Computed values

With SevenNet-0 (machine-learned potential), we obtain for tetragonal HfTiNbPd [P4mm, #99] (remark: doubtful: it relaxed to a cell whose proportions differ from the given one's by over 8%; without LO-TO splitting) a highest phonon wavenumber at q = 0 (without LO–TO splitting) of 199 cm^-1. Experimentally, BaO (Fm-3m) has a band gap of 3.9 eV. With hybrid DFT (HSE06), we obtain for hexagonal BaO [P6<sub>3</sub>/mmc, #194] a computed E<sub>gap</sub> of 3.41 eV.